DFT results

RPBE run on Bi segregated at the Σ5 (210)[001] symmetric tilt grain boundary in bcc Mo, one solute atom per 0.89 nm² (remark: the same calculation in r2SCAN missed its lab check) finished: segregation energy from a substitutional site in bulk Mo (negative if bound) (most stable site) = -1.43 eV
RPBE+D4 run on Ta at the coincidence interface of Mo(110) with two sheets of graphene, one solute atom per 1.12 nm², matched at 16:22 surface cells, rotated by 6.2°, graphene strained by -0.1% and -2.6% (remark: not checked against measurements; an idealized interface, with no sites tried inside the graphene; its dispersion energy is unsure; its electronic state is unsure) finished: segregation energy from a substitutional site in bulk Mo (negative if bound) (most stable site) = -0.06 eV